* low-density amorphous InGaZnO<sub>4</sub> (4.75 g/cm³), Zn atom (bonded to 4 O; 3.54 Å from the defect) at an O vacancy (charge 0; the missing O was bonded to 1 In and 2 Ga; nearest metals Ga at 1.5 Å, In at 1.9 Å, Ga at 2.7 Å, Zn at 3.2 Å and Zn at 3.3 Å): r2SCAN meta-GGA (remark: not checked against measurements; a learned potential made the glass; with the core hole its sign may differ) initial-state zinc 1s core-electron binding energy minus its mean value in the film without defects 0.11 eV, initial-state zinc 1s core-electron binding energy minus that of the same atom without the defect -0.11 eV